First-principles data

Task: estimate the r²SCAN+rVV10 result for In$_2$TeS$_2$ (space group No. 109).
Answer: B/G ratio 1.54, speed of sound (longitudinal) 2.89 km s⁻¹, transverse acoustic velocity 1.71 km s⁻¹, Debye sound velocity v$_D$ 1.89 km s⁻¹, Debye temperature 179 K and minimum lattice thermal conductivity κ$_{min}$ 0.36 W m⁻¹ K⁻¹

Q: What does r2SCAN meta-GGA give for Ga$_3$ZnAg$_4$La$_2$ (space group No. 115) (remark: metallic, and in good metals electrons carry most of the heat)?
A: The B/G ratio is 3.71, the speed of sound (longitudinal) is 3.79 km s⁻¹, the transverse acoustic velocity is 1.69 km s⁻¹, the Debye sound velocity v$_D$ is 1.90 km s⁻¹, the Debye temperature is 205 K and the minimum lattice thermal conductivity κ$_{min}$ is 0.52 W m⁻¹ K⁻¹.

Q: What does r2SCAN meta-GGA give for Ni$_7$Si$_3$ (space group No. 12) (remark: metallic, and in good metals electrons carry most of the heat)?
A: The B/G ratio is 2.83, the speed of sound (longitudinal) is 6.42 km s⁻¹, the transverse acoustic velocity is 3.15 km s⁻¹, the Debye sound velocity v$_D$ is 3.53 km s⁻¹, the Debye temperature is 479 K and the minimum lattice thermal conductivity κ$_{min}$ is 1.5 W m⁻¹ K⁻¹.

Q: What does r²SCAN+U give for huntite-type GdCr$_3$B$_4$O$_{12}$?
A: The B/G ratio is 2.60, the speed of sound (longitudinal) is 7.90 km s⁻¹, the transverse acoustic velocity is 3.98 km s⁻¹, the Debye sound velocity v$_D$ is 4.46 km s⁻¹, the Debye temperature is 622 K and the minimum lattice thermal conductivity κ$_{min}$ is 1.9 W m⁻¹ K⁻¹.

Q: What does r2SCAN meta-GGA give for HfMgY$_2$O$_6$ (space group No. 14)?
A: The B/G ratio is 1.94, the speed of sound (longitudinal) is 6.45 km s⁻¹, the transverse acoustic velocity is 3.57 km s⁻¹, the Debye sound velocity v$_D$ is 3.97 km s⁻¹, the Debye temperature is 515 K and the minimum lattice thermal conductivity κ$_{min}$ is 1.4 W m⁻¹ K⁻¹.

Task: estimate the r2SCAN meta-GGA result for ZrCu9In2 (space group R-3m) (remark: metallic, and in good metals electrons carry most of the heat).
Answer: B/G ratio 2.93, speed of sound (longitudinal) 4.72 km s⁻¹, transverse acoustic velocity 2.29 km s⁻¹, Debye sound velocity v$_D$ 2.57 km s⁻¹, Debye temperature 317 K and minimum lattice thermal conductivity κ$_{min}$ 0.89 W m⁻¹ K⁻¹

Q: What does r2SCAN meta-GGA give for La3Au4Zn4 (space group Immm) (remark: metallic, and in good metals electrons carry most of the heat)?
A: The B/G ratio is 4.65, the speed of sound (longitudinal) is 3.26 km s⁻¹, the transverse acoustic velocity is 1.33 km s⁻¹, the Debye sound velocity v$_D$ is 1.51 km s⁻¹, the Debye temperature is 160 K and the minimum lattice thermal conductivity κ$_{min}$ is 0.42 W m⁻¹ K⁻¹.

Task: estimate the r2SCAN meta-GGA result for Ni$_5$Ta (space group No. 216) (remark: metallic, and in good metals electrons carry most of the heat).
Answer: B/G ratio 2.08, speed of sound (longitudinal) 5.94 km s⁻¹, transverse acoustic velocity 3.21 km s⁻¹, Debye sound velocity v$_D$ 3.59 km s⁻¹, Debye temperature 472 K and minimum lattice thermal conductivity κ$_{min}$ 1.3 W m⁻¹ K⁻¹

Q: What does r2SCAN meta-GGA give for CdSiN2 (space group Pna21)?
A: The B/G ratio is 1.97, the speed of sound (longitudinal) is 7.36 km s⁻¹, the transverse acoustic velocity is 4.05 km s⁻¹, the Debye sound velocity v$_D$ is 4.51 km s⁻¹, the Debye temperature is 589 K and the minimum lattice thermal conductivity κ$_{min}$ is 1.7 W m⁻¹ K⁻¹.

Q: What does r2SCAN meta-GGA give for Tb$_3$NS$_3$ (space group No. 62)?
A: The B/G ratio is 1.96, the speed of sound (longitudinal) is 4.33 km s⁻¹, the transverse acoustic velocity is 2.39 km s⁻¹, the Debye sound velocity v$_D$ is 2.66 km s⁻¹, the Debye temperature is 286 K and the minimum lattice thermal conductivity κ$_{min}$ is 0.66 W m⁻¹ K⁻¹.

Task: estimate the r2SCAN meta-GGA result for Au$_3$CuBa$_3$ (space group No. 44) (remark: metallic, and in good metals electrons carry most of the heat).
Answer: B/G ratio 2.18, speed of sound (longitudinal) 2.60 km s⁻¹, transverse acoustic velocity 1.39 km s⁻¹, Debye sound velocity v$_D$ 1.55 km s⁻¹, Debye temperature 147 K and minimum lattice thermal conductivity κ$_{min}$ 0.30 W m⁻¹ K⁻¹

Task: estimate the r²SCAN+U result for CaCoS$_2$O$_8$ (space group No. 12).
Answer: B/G ratio 1.94, speed of sound (longitudinal) 5.80 km s⁻¹, transverse acoustic velocity 3.21 km s⁻¹, Debye sound velocity v$_D$ 3.57 km s⁻¹, Debye temperature 460 K and minimum lattice thermal conductivity κ$_{min}$ 1.3 W m⁻¹ K⁻¹